crystal  symmetry  case  method  density of electronic states g(E) within roughly 0.2 eV on either side of the Fermi level [states/eV per atom]
Hf2IrCo2  -  (100) film, about 10 Å thick (on the ordered crystal's own axes), with Ru for the outermost Co  DFT-r2SCAN  0.877
intermetallic Cu₃In  No. 194  -  WC  0.324